## a free-standing (101) film of 2 cation layers cut from tetragonal (P42/nmc) ZrO2, indexed on a 3.6 × 3.6 × 5.2 Å cell, with 4 H2O taken up on each face per 45 Å² cell
r2SCAN on r2SCAN+rVV10 geometries results
remark: not checked against measurements
energy with respect to the bulk monoclinic (P21/c) phase and isolated H2O at 0 K: -170.1 meV per cation
polymorph energy of the bulk from which the slab was cut, measured from the monoclinic (P21/c) bulk: 79.8 meV per cation

## free-standing (111) slab of monoclinic (P21/c) Hf0.5Zr0.5O2 with 5 cation layers, Hf and Zr in alternate planes, with 4 H2O taken up on each face per 49 Å² cell
LDA on r2SCAN+rVV10 geometries results
remark: not checked against measurements
energy with respect to the bulk monoclinic (P21/c) phase and isolated H2O at 0 K: -160.3 meV per cation

## free-standing (100) slab of monoclinic (P21/c) HfO2 with 6 cation layers, with 4 H2O taken up on each face per 27 Å² cell
HSE06 on r2SCAN+rVV10 geometries results
remark: not checked against measurements
energy with respect to the bulk monoclinic (P21/c) phase and isolated H2O at 0 K: -176.1 meV per cation